{"formula": "Ti8C3Sb2N3", "sg": "P-3m1", "xc": "r2SCAN", "bare conduction-electron plasma energy Ep [eV]": 3.82, "minimum unscreened ħω_p over polarizations [eV]": 2.67, "energy of the lowest plasmon mode [eV]": 15.88, "Q_LSP (−ε′/ε″) at 633 nm": 0.41, "solar absorptance αs (opaque) [%]": 38, "luminous transmittance of a 10 nm thick film [%]": 30}
{"formula": "Zr2RhPd5", "sg": "Pbam", "xc": "r2SCAN", "bare conduction-electron plasma energy Ep [eV]": 3.75, "minimum unscreened ħω_p over polarizations [eV]": 3.63, "energy of the lowest plasmon mode [eV]": 9.38, "solar absorptance αs (opaque) [%]": 45, "luminous transmittance of a 10 nm thick film [%]": 9, "hyperbolic bandwidth [eV]": 0.00}
{"formula": "LaAuAsO", "sg": "P4/nmm", "xc": "r2SCAN", "bare conduction-electron plasma energy Ep [eV]": 2.75, "minimum unscreened ħω_p over polarizations [eV]": 1.78, "energy of the lowest plasmon mode [eV]": 1.49, "spectral width of the transmission window above the plasmon [eV]": 0.91, "solar absorptance αs (opaque) [%]": 62, "luminous transmittance of a 10 nm thick film [%]": 71}
{"formula": "Ca4PdAu", "sg": "C2/c", "xc": "r2SCAN", "bare conduction-electron plasma energy Ep [eV]": 3.00, "minimum unscreened ħω_p over polarizations [eV]": 2.57, "energy of the lowest plasmon mode [eV]": 10.15, "Q_LSP (−ε′/ε″) at 633 nm": 1.2, "solar absorptance αs (opaque) [%]": 33, "luminous transmittance of a 10 nm thick film [%]": 51}
{"formula": "Sc2Cu2Al", "sg": "P4/mbm", "xc": "r2SCAN", "bare conduction-electron plasma energy Ep [eV]": 4.21, "minimum unscreened ħω_p over polarizations [eV]": 3.33, "energy of the lowest plasmon mode [eV]": 13.81, "Q_LSP (−ε′/ε″) at 633 nm": 0.15, "solar absorptance αs (opaque) [%]": 38, "luminous transmittance of a 10 nm thick film [%]": 26}
{"formula": "Sc6GeP2Te3", "sg": "C2/m", "xc": "r2SCAN", "bare conduction-electron plasma energy Ep [eV]": 3.27, "minimum unscreened ħω_p over polarizations [eV]": 2.19, "energy of the lowest plasmon mode [eV]": 16.94, "solar absorptance αs (opaque) [%]": 61, "luminous transmittance of a 10 nm thick film [%]": 40, "hyperbolic bandwidth [eV]": 0.23}
{"formula": "CrMn6P4", "sg": "P-6m2", "xc": "r2SCAN", "bare conduction-electron plasma energy Ep [eV]": 2.38, "minimum unscreened ħω_p over polarizations [eV]": 2.31, "energy of the lowest plasmon mode [eV]": 21.15, "solar absorptance αs (opaque) [%]": 47, "luminous transmittance of a 10 nm thick film [%]": 23, "hyperbolic bandwidth [eV]": 0.00}
{"formula": "FeIr3Al2", "sg": "P4/mmm", "xc": "r2SCAN", "bare conduction-electron plasma energy Ep [eV]": 4.28, "minimum unscreened ħω_p over polarizations [eV]": 3.07, "energy of the lowest plasmon mode [eV]": 20.93, "solar absorptance αs (opaque) [%]": 48, "luminous transmittance of a 10 nm thick film [%]": 24, "hyperbolic bandwidth [eV]": 0.00}
{"formula": "PtCuZn", "sg": "P3m1", "xc": "r2SCAN", "bare conduction-electron plasma energy Ep [eV]": 6.74, "minimum unscreened ħω_p over polarizations [eV]": 5.62, "energy of the lowest plasmon mode [eV]": 14.27, "Q_LSP (−ε′/ε″) at 633 nm": 0.41, "solar absorptance αs (opaque) [%]": 36, "luminous transmittance of a 10 nm thick film [%]": 28}
{"formula": "UBi (uranium monobismuthide)", "sg": "R-3m", "xc": "r2SCAN+rVV10", "bare conduction-electron plasma energy Ep [eV]": 1.97, "minimum unscreened ħω_p over polarizations [eV]": 1.77, "energy of the lowest plasmon mode [eV]": 10.58, "solar absorptance αs (opaque) [%]": 60, "luminous transmittance of a 10 nm thick film [%]": 37, "hyperbolic bandwidth [eV]": 0.00}
{"formula": "SrAu2ZnGa2", "sg": "P-3m1", "xc": "r2SCAN", "bare conduction-electron plasma energy Ep [eV]": 5.87, "minimum unscreened ħω_p over polarizations [eV]": 2.10, "energy of the lowest plasmon mode [eV]": 12.20, "Q_LSP (−ε′/ε″) at 633 nm": 0.06, "solar absorptance αs (opaque) [%]": 36, "luminous transmittance of a 10 nm thick film [%]": 22}
{"formula": "ZrTa2N4", "sg": "Cmcm", "xc": "r2SCAN", "bare conduction-electron plasma energy Ep [eV]": 3.45, "minimum unscreened ħω_p over polarizations [eV]": 2.55, "energy of the lowest plasmon mode [eV]": 15.90, "solar absorptance αs (opaque) [%]": 57, "luminous transmittance of a 10 nm thick film [%]": 56, "hyperbolic bandwidth [eV]": 0.00}
{"formula": "ZrAu3Zn", "sg": "C2/m", "xc": "r2SCAN", "bare conduction-electron plasma energy Ep [eV]": 3.94, "minimum unscreened ħω_p over polarizations [eV]": 2.77, "energy of the lowest plasmon mode [eV]": 11.87, "solar absorptance αs (opaque) [%]": 44, "luminous transmittance of a 10 nm thick film [%]": 21, "hyperbolic bandwidth [eV]": 0.00}
{"formula": "Li4CuZnGa2", "sg": "P-4m2", "xc": "r2SCAN", "bare conduction-electron plasma energy Ep [eV]": 7.36, "minimum unscreened ħω_p over polarizations [eV]": 7.11, "energy of the lowest plasmon mode [eV]": 2.74, "spectral width of the transmission window above the plasmon [eV]": 0.00, "Q_LSP (−ε′/ε″) at 633 nm": 5.4, "solar absorptance αs (opaque) [%]": 19}
{"formula": "BaTiTe3", "sg": "C2221", "xc": "r2SCAN+rVV10", "bare conduction-electron plasma energy Ep [eV]": 1.53, "minimum unscreened ħω_p over polarizations [eV]": 1.04, "energy of the lowest plasmon mode [eV]": 0.72, "spectral width of the transmission window above the plasmon [eV]": 0.00, "solar absorptance αs (opaque) [%]": 63, "luminous transmittance of a 10 nm thick film [%]": 42}
{"formula": "ScPd5Ag2", "sg": "I4/mmm", "xc": "r2SCAN", "bare conduction-electron plasma energy Ep [eV]": 4.17, "minimum unscreened ħω_p over polarizations [eV]": 4.02, "energy of the lowest plasmon mode [eV]": 8.06, "Q_LSP (−ε′/ε″) at 633 nm": 0.06, "solar absorptance αs (opaque) [%]": 39, "luminous transmittance of a 10 nm thick film [%]": 21}
{"formula": "BaIr2Ge2", "sg": "I4/mmm", "xc": "r2SCAN", "bare conduction-electron plasma energy Ep [eV]": 3.09, "minimum unscreened ħω_p over polarizations [eV]": 2.62, "energy of the lowest plasmon mode [eV]": 12.45, "solar absorptance αs (opaque) [%]": 52, "luminous transmittance of a 10 nm thick film [%]": 34, "hyperbolic bandwidth [eV]": 0.00}
{"formula": "TiCuSi2", "sg": "I4/mmm", "xc": "r2SCAN", "bare conduction-electron plasma energy Ep [eV]": 4.04, "minimum unscreened ħω_p over polarizations [eV]": 3.00, "energy of the lowest plasmon mode [eV]": 18.81, "solar absorptance αs (opaque) [%]": 43, "luminous transmittance of a 10 nm thick film [%]": 20, "hyperbolic bandwidth [eV]": 0.00}
{"formula": "FeNi2ZnC", "sg": "P4/mmm", "xc": "r2SCAN", "bare conduction-electron plasma energy Ep [eV]": 2.67, "minimum unscreened ħω_p over polarizations [eV]": 2.27, "energy of the lowest plasmon mode [eV]": 16.92, "Q_LSP (−ε′/ε″) at 633 nm": 0.13, "solar absorptance αs (opaque) [%]": 46, "luminous transmittance of a 10 nm thick film [%]": 34}
{"formula": "ScHfSb", "sg": "I4/mmm", "xc": "r2SCAN", "bare conduction-electron plasma energy Ep [eV]": 3.60, "minimum unscreened ħω_p over polarizations [eV]": 2.85, "energy of the lowest plasmon mode [eV]": 16.88, "solar absorptance αs (opaque) [%]": 49, "luminous transmittance of a 10 nm thick film [%]": 38, "hyperbolic bandwidth [eV]": 0.00}
{"formula": "HfPd6Cu", "sg": "P4/mmm", "xc": "r2SCAN", "bare conduction-electron plasma energy Ep [eV]": 4.58, "minimum unscreened ħω_p over polarizations [eV]": 4.24, "energy of the lowest plasmon mode [eV]": 9.47, "solar absorptance αs (opaque) [%]": 41, "luminous transmittance of a 10 nm thick film [%]": 18, "hyperbolic bandwidth [eV]": 0.00}
{"formula": "Ca2YIn3", "sg": "P4/mmm", "xc": "r2SCAN", "bare conduction-electron plasma energy Ep [eV]": 4.58, "minimum unscreened ħω_p over polarizations [eV]": 3.83, "energy of the lowest plasmon mode [eV]": 11.74, "Q_LSP (−ε′/ε″) at 633 nm": 0.12, "solar absorptance αs (opaque) [%]": 38, "luminous transmittance of a 10 nm thick film [%]": 20}
{"formula": "CaPt2Ge2", "sg": "P4/nmm", "xc": "r2SCAN", "bare conduction-electron plasma energy Ep [eV]": 4.88, "minimum unscreened ħω_p over polarizations [eV]": 2.03, "energy of the lowest plasmon mode [eV]": 15.01, "Q_LSP (−ε′/ε″) at 633 nm": 0.85, "solar absorptance αs (opaque) [%]": 34, "luminous transmittance of a 10 nm thick film [%]": 38}
{"formula": "V6MnIn", "sg": "Pm-3", "xc": "r2SCAN", "bare conduction-electron plasma energy Ep [eV]": 2.80, "energy of the lowest plasmon mode [eV]": 19.52, "Q_LSP (−ε′/ε″) at 633 nm": 0.31, "solar absorptance αs (opaque) [%]": 35, "luminous transmittance of a 10 nm thick film [%]": 18, "average interband ε₂ between 800 and 2500 nm": 64}